DFT results

precursor complex in the gas-phase ligand metathesis of HfHF<sub>3</sub> with BH<sub>3</sub> giving HfH<sub>2</sub>F<sub>2</sub> and BH<sub>2</sub>F, singlet by ωB97M-V//ωB97X-D3(BJ) (remark: not checked against measurements) -> H − H(separated reactants) at 298 K -194.9 kJ/mol